[a calculation of effective masses (r2SCAN on HSE06's structure, without spin-orbit coupling)] Ba3Sn2O7 [I4/mmm]: hole mass in the lightest direction = 2.44 mₑ, hole mass in the heaviest direction = 4.30 mₑ, holes' distance to the next band at their edge = 0.37 eV, electrons' least distance to the next band, among the states near their edge = 1.74 eV, holes' least distance to the next band, among the states near their edge = 0.00 eV, distance from the electrons' edge to the other spin's = 0.00 eV